Simulation summary

According to MACE-MPA-0 (machine-learned potential), NiAg2Cu2Ir2 intermetallic (space group P1) (P1 order with 46% unlike pairs) has a total energy with respect to the Cm configuration with 82% unlike-atom pairs of -90.67 meV per atom.

According to SevenNet-0 (machine-learned potential), YSO (space group P1) (Cm order with 64% unlike pairs) has a total energy with respect to the Cm configuration with 82% unlike-atom pairs of 71.26 meV per atom.